DFT results

1. Ni(iPr-amd)2 adsorbed on Al-terminated NiAl(100), iPr-amd: N,N'-diisopropylacetamidinate: r²SCAN+rVV10//rev-vdW-DF2 (remark: the same calculation in rev-vdW-DF2 missed its lab check on binding energies; an adsorbed state has a lower form, perhaps behind a barrier; some starts fell apart, so it may be short-lived) adsorption free energy in the harmonic approximation at 200 °C and 10 Pa 0.42 eV, adsorption free energy in the harmonic approximation at 300 °C and 10 Pa 0.74 eV, adsorption free energy in the harmonic approximation at 400 °C and 10 Pa 1.05 eV
2. CH3CH(CH3)NC(CH3)NC(CH3)CH3 on the (101) face of Al/Cu-terminated θ-CuAl2: rev-vdW-DF2 (remark: this method missed its lab check on binding energies) adsorption free energy in the harmonic approximation at 200 °C and 10 Pa -0.65 eV, adsorption free energy in the harmonic approximation at 300 °C and 10 Pa -0.32 eV, adsorption free energy in the harmonic approximation at 400 °C and 10 Pa 0.01 eV